Calculated properties

Task: estimate the HSE06 ΔSCF on r²SCAN geometries result for an In atom (neighbours O at 2.08, 2.09, 2.12 and 2.50 Å; H at 1.92 Å; nearest metal Ga at 3.21 Å; 1.92 Å from the defect) at an O vacancy holding one H (charge +1; as H on metal; the missing O was bonded to 3 In; nearest metals In at 2.2 Å, In at 2.2 Å, In at 3.0 Å, Zn at 3.2 Å and In at 3.7 Å) in low-density a-InGaZnO4 (ρ = 4.75 g/cm³) (remark: not checked against measurements; a learned potential made the glass; without the cell's charged background, about 0.2 eV higher per unit of positive charge).
Answer: In 3d binding energy relative to the average for indium in the defect-free film 0.37 eV